With r2SCAN+U shifted to the HSE06 gap, we obtain for Na2BaMn(PO4)2 (P-3m1) a refractive index for 589 nm light polarised normal to the c axis of 1.67 and an index of refraction for c-polarized light (589 nm) of 1.69.
With r2SCAN, we obtain for La3ZrPd12 (P4/mmm) a ρλ along the worst axis of 27.6 ×10⁻¹⁶ Ω m².
Calculations on Mg7Al13 (P-3m1) with r2SCAN yield a closest Al–Al contact distance of 2.63 angstrom, a first-neighbor distance r(Mg–Al) of 2.73 angstrom and a closest Mg–Mg contact distance of 3.10 angstrom.
Calculations on MgTi2O4 (I41/a) with r2SCAN+U yield a band-gap shift per unit pressure of -22.2 meV/GPa, a calculated V(dE_g/dV) of 3.61 eV, a calculated derivative of the smallest direct gap with respect to ln V of 3.67 eV, a relative change in magnetic moment per unit volumetric strain, (dM/M)/(dV/V) of 0.35 and a hydrostatic bulk modulus of 163 GPa.
With r2SCAN, we obtain for Y2Co2Sn2C (C2/m) an incompressibility of 105 GPa.
Calculations on La3NS3 (Pnma) with r2SCAN yield an energy separation ΔE to the next valence band of 0.00 eV.
With r2SCAN, we obtain for PrZn3P3 (P63/mmc) an average Pr Bader charge of 1.72 e, an average Zn Bader charge of 0.66 e and an average P Bader charge of -1.23 e.
With r2SCAN+rVV10, we obtain for ordered In1.5Ga0.5Bi (Pmc21) a mean atomic volume of 27.6 Å3/atom.
Calculations on Rb2RuCl2F4 (C2/m) with r2SCAN+rVV10 yield a conduction-band effective mass along a of 6.9 m0 and a b-axis electron effective mass of 8.2 m0.
Calculations on La2MnRh3P4 (P-4m2) with r2SCAN yield an average La Bader charge of 1.59 e, an average Mn Bader charge of 0.78 e, an average Rh Bader charge of -0.45 e and an average P Bader charge of -0.65 e.
With r2SCAN, we obtain for Ta2FeAl3 (P63/mmc) an incompressibility of 172 GPa.
With r2SCAN, we obtain for GdNi4B (P6/mmm) a Gd 5d partial density of states at the Fermi level per eV per Gd atom of 0.29, a Gd 4f partial density of states at the Fermi level per eV per Gd atom of 0.018, a Ni 3d partial density of states at the Fermi level per eV per Ni atom of 0.33 and a B 2p partial density of states at the Fermi level per eV per B atom of 0.21.